First-principles data

trigonal CaZn2P2 (P-3m1), using the r²SCAN-relaxed structure / PBE0 / calculated VBM–CBM gap: 2.17 eV